Computed values

r²SCAN gives the ZnLaSi (11-20) surface (P6₃/mmc, No. 194) (t_film = 4.2 Å) a surface energy γ of 1.28 J/m^2.
r²SCAN predicts that a neutral Co monovacancy (site 2 of 2) in PtCo₂W (I-4m2, No. 119) (supercell size: 36 atoms) has an average outward displacement of the defect's nearest neighbors of -0.014 Å and a maximum host-atom displacement Δr_max of 0.033 Å.
OFR2 predicts that a neutral As-on-Nb antisite in Nb4CoAs (P4/mcc) (24-atom cell, from the pure elements) (remark: doubtful: it includes the strain energy of another functional's geometry) has an E_form of 0.35 eV.
r²SCAN gives the V₂Ga₂O₇ (010) surface (C2/m, No. 12) (t_film = 8.5 Å) a surface energy γ of 0.99 J/m^2.
BLYP gives the Au₂MgCa (11-20) surface (R-3m, No. 166) (t_film = 11.6 Å) a work function φ of 2.73 eV.
GGA-PBEsol gives the SnPdU (10-10) surface (P6₃/mmc, No. 194) (t_film = 4.3 Å) a calculated energy gap of 0.00 eV. When bulk SnPdU (CaIn2 type, P63/mmc) is measured, the band gap is 0 eV (a metal, no gap).
HSE06 gives a neutral Ir monovacancy in IrMg₂Si₂ (P4/mbm, No. 127) (40-atom supercell, elemental reference states) (remark: doubtful: it includes the strain energy of another functional's geometry) an E_form of 4.67 eV.
MACE-MPA-0 (machine-learned potential) predicts that Ni₂CoSr (R-3m, No. 166) has a lowest zone-center optical phonon frequency (negative if imaginary) of 68.59 cm⁻¹.
r2SCAN+rVV10 predicts that NiCo₃Pd₂Fe₂Mn₄ (I4mm, No. 107) has a N(E) within ~0.4 eV of EF of 0.432 states/eV per atom, a spin polarisation in the vicinity of the Fermi level of -35.05 % and a largest atomic spin magnetic moment of 3.894 μ_B.
GGA-PBEsol predicts that Mg2Ti3AlS8 (R-3m) has a N(E) within ~0.4 eV of EF of 0.560 states/eV per atom, a spin polarisation in the vicinity of the Fermi level of 23.91 % and a largest atomic spin magnetic moment of 0.386 μ_B.
r²SCAN gives the ZrSe₂ (100) surface (Pca2₁, No. 29) (t_film = 10.0 Å) a mean NN distance of 2.591 Å, a film thickness t from the outermost nuclear positions of 8.985 Å and a smallest interatomic separation of 2.462 Å.
PET-OMat-S (machine-learned potential) predicts that Ga₂NiCuZr₈ (P422, No. 89) has a maximum phonon frequency at Γ (simulation cell) of 247.0 cm⁻¹ and a mixing energy relative to Zr₄NiGa and Zr₄CuGa in the P4/mcc structure of 6.345 meV atom⁻¹.
r²SCAN predicts that Hf on the In site (site 2 of 2) in Ga₅In₂P₇ (Cm, No. 8) (1 out of 4) has an a-axis lattice constant of 13.09 Å, a length of lattice vector b of 3.937 Å, a lattice constant c of 11.87 Å, a doped-site bond distance d_avg, averaged over the 4 nearest neighbours of 2.502 Å and a ΔV_atom/V_atom of 0.085 %.
HSE06 gives Sc on the Y site in CuYSrS₃ (Cmcm, No. 63) (1 out of 6) a calculated maximum gap around the Fermi energy of 2.177 eV and a calculated gap between the highest occupied and lowest unoccupied levels of 2.177 eV.
GGA-PBEsol gives the (11-20) surface of BeCdZnTe3 (P3m1) (4.3 Å film) an ionization potential of 5.53 eV.
sX-LDA gives the HfCu₂BaSe₄ (100) surface (I222, No. 23) (t_film = 12.6 Å) a calculated lowest direct bandgap of 2.172 eV.
r2SCAN+SOC predicts that an isolated sheet of Ta₂Te₃ (remark: doubtful) has a N(E) within ~0.4 eV of EF of 0.354 states/eV per atom.
HSE06 predicts that Al6As5Sb (Pm) has a calculated maximum gap around the Fermi energy of 1.570 eV and a calculated gap between the highest occupied and lowest unoccupied levels of 1.570 eV.
AM05 predicts that Pt on the Ni site (site 2 of 3) in Ni₅Ba₆O₁₅ (R32, No. 155) (1 out of 5) (remark: doubtful) has a calculated maximum gap around the Fermi energy of 0.310 eV.
PET-OMat-S (machine-learned potential) predicts that neutral antisite Si on the C sublattice in Zr₄SiC₂ (P2₁/m, No. 11) (28-atom supercell, elemental reference states) has an E_form of 1.90 eV.
HSE06 gives a neutral Sb monovacancy in SnCu₂SrSb₂ (P-3m1, No. 164) (24-atom supercell, elemental reference states) (remark: doubtful: it includes the strain energy of another functional's geometry) an E_form of 2.68 eV.
HSE06 gives Ga on the Sn site in Sn₂Rh (I4/mcm, No. 140) (1 out of 16) a N(E) within ~0.4 eV of EF of 0.286 states/eV per atom.
r²SCAN gives the Al₄NiIr₂Ru (110) surface (P4mm, No. 99) (t_film = 8.4 Å) a work function φ of 4.94 eV.
rVV10+SOC predicts that the GaBa (100) surface (I4/mmm, No. 139) (t_film = 11.0 Å) (remark: doubtful: it includes the strain energy of another functional's geometry) has a surface energy γ of 0.75 J/m^2.
GGA-PBEsol predicts that a film with its surfaces parallel to the (100) planes of Al₂Ag₄La (around 10 Å in thickness, indices relative to the ordered structure's axes, outermost Ag exchanged for Au) has a mean NN distance of 2.763 Å, an out-of-plane distance between the outermost atoms of 9.380 Å and a first-neighbor distance from a substitutional site to the film's host atoms of 2.692 Å.
optB88-vdW predicts that neutral interstitial He in Rh₂MnTeO₈ (P2/m, No. 10) (supercell size: 24 atoms) has a N(E) within ~0.4 eV of EF of 0.380 states/eV per atom, a spin polarisation in the vicinity of the Fermi level of -0.31 %, a net spin magnetic moment per cell of 4.313 μ_B and a largest atomic spin magnetic moment of 2.212 μ_B.
PET-OMAD-S (machine-learned potential) gives Mg on the In site (next to 1 Al, 5 In and 8 Pd) in AlIn₃Pd₄ (P4/mmm, No. 123) (1 out of 12) a substitutional energy of -0.68 eV.
HSE06 gives Sn on the In site (12-fold site) in In₃Cu₂Ag₇ (Pm, No. 6) (1 out of 9) a substitutional energy of 0.28 eV.
mBJ predicts that neutral antisite Zn on the Mg sublattice (site 2 of 3) in ZnMg₃O₄ (C2/m, No. 12) (supercell size: 32 atoms) has a calculated maximum gap around the Fermi energy of 4.177 eV and a calculated gap between the highest occupied and lowest unoccupied levels of 4.177 eV.
HSE06 predicts that LuYH₂O₂S₂ (Pm, No. 6) has a mh* (harmonic average over directions) of 0.926 m0 and a mixing energy relative to YHOS and LuHOS in the P21/m structure of 0.888 meV atom⁻¹.
PET-OMAD-S (machine-learned potential) predicts that NbP₄ (C2/c, No. 15) has a B0 of 124 GPa.
HSE06+D3 gives an isolated sheet of tetragonal BiOBr (1-layer) a cleavage energy of 0.22 J/m^2.